Computed values

DFT-r2SCAN gives Y6PSe3S2 in C2/m a real part of the relative permittivity at 633 nm of -4.9 and an Im(ε) at 633 nm of 4.2.

DFT-r2SCAN predicts that AgAu4Zn5 in P4/mmm has a real part of the relative permittivity at 633 nm of -11 and an Im(ε) at 633 nm of 9.2.